InNaK2I4 (P2/m) / r2SCAN+rVV10 / me*: 0.57 m0
HoErO2CN2 (P3m1) / DFT (r2SCAN) / me*: 0.71 m0
Al4CeC4 (I4/m) / DFT (r2SCAN) / me*: 4.10 m0
C28H28N2O8 (P-1) / r2SCAN+rVV10 / me*: 16.00 m0
IrHCl4 (C2/c) / r2SCAN+rVV10 / me*: 2.20 m0
HoSrTlCl6 (P-31c) / r2SCAN+rVV10 / me*: 1.60 m0
Li5VO9P2 (Ibam) / r2SCAN+U / me*: 3.30 m0
ErCsSe2 (R-3m) / r2SCAN+rVV10 / me*: 0.45 m0